{"formula": "low-density a-InGaZnO₄ model with ρ = 5.53 g·cm⁻³", "case": "Zn atom (bonded to 4 O; 3.38 Å from the defect) at an O vacancy holding one H (charge +1; as H on metal; the missing O was bonded to 1 In, 2 Ga and 1 Zn; nearest metals Ga at 1.7 Å, In at 2.5 Å, Ga at 2.6 Å, Zn at 2.7 Å and Ga at 3.4 Å)", "xc": "r2SCAN meta-GGA", "remark": "not checked against measurements; a learned potential made the glass; without the cell's charged background, about 0.2 eV higher per unit of positive charge; with the core hole its sign may differ", "initial-state contribution to the Zn 1s binding energy shift from the average over Zn atoms in the defect-free film [eV]": 0.44, "defect-induced initial-state shift in the Zn 1s binding energy of the same atom [eV]": -0.18}
{"formula": "surface reaction C₂H₄(a) → CH₂CH(a) + H(a) on the N termination of ε-TaN(10-11)", "xc": "harmonic transition-state theory on r2SCAN+rVV10//rev-vdW-DF2", "remark": "the same calculation in rev-vdW-DF2 missed its lab check on barriers", "decadic logarithm of the forward rate coefficient in s⁻¹ at 200 °C": 5.0, "decadic logarithm of the forward rate coefficient in s⁻¹ at 300 °C": 6.3, "decadic logarithm of the forward rate coefficient in s⁻¹ at 400 °C": 7.3, "log10 of the reverse rate constant in s⁻¹ at 300 °C, per site at unit coverages": 1.6, "log10 of the fraction of gas-phase collisions with the surface that lead to reaction at 300 °C": 0.0}
{"formula": "BaIr₂In₉", "sg": "No. 191", "case": "r2SCAN lattice parameters and atomic positions", "xc": "HSE06 + Boltzmann transport with a constant mean free path", "remark": "the same calculation in r2SCAN missed its lab check", "ordinary Hall coefficient R0 at 295 K in a weak field parallel to a (negative for electron-like carriers) [×10⁻¹⁰ m³/C]": 14.4, "low-field ordinary Hall coefficient RH at 295 K for B ∥ c [×10⁻¹⁰ m³/C]": 5.80, "ordinary ⟨RH⟩ (295 K, B → 0, orientation average) [×10⁻¹⁰ m³/C]": 11.6}
{"formula": "β-Si₃N₄", "sg": "No. 176", "case": "manganese at the silicon position, charge state -2, 5 unpaired electrons", "xc": "r2SCAN meta-GGA", "manganese–nitrogen distance for the 2 closest nitrogen neighbors [Å]": 1.97, "harmonic manganese–nitrogen stretch constant for the 2 closest nitrogen atoms [eV/Å²]": 10.8, "Mn–N distance (3rd to 4th nearest N atoms) [Å]": 1.98, "k_stretch(Mn–N) for the 3rd–4th nearest N [eV/Å²]": 9.9}